Computed values

Within DD-PBE0 on HSE06 geometries, C on N's site next to Ca on Al's site in wurtzite AlN [P63mc] (charge +1, spin 1/2, about Cs symmetry, nucleus: Al with 4 N at 1.85 to 1.91 Å, 1.91 Å from the atom with the most spin, mean of 2 alike) (remark: this charge is never the stable one; the sign means little, as η is near 1) is found to have a ²⁷Al nuclear quadrupole coupling constant (NQCC) of 6.37 MHz.
Within HSE06 hybrid DFT, La on Al's site next to Mg on Al's site in α-Al2O3 [R-3c] (charge 0, spin 1/2, about C1 symmetry, nucleus: Al with 6 O at 1.85 to 1.97 Å, 1.86 Å from the atom with the most spin) is found to have a ²⁷Al nuclear quadrupole coupling constant (NQCC) of 2.22 MHz, an electric field gradient asymmetry parameter of 0.87, a local spin population from Voronoi analysis of -0.005 electrons, a Ns↑ − Ns↓ in the atom's PAW sphere of -0.001 electrons, a p-projected spin magnetization within the atom's PAW sphere of -0.003 electrons and a d-projected spin magnetization within the atom's PAW sphere of -0.001 electrons.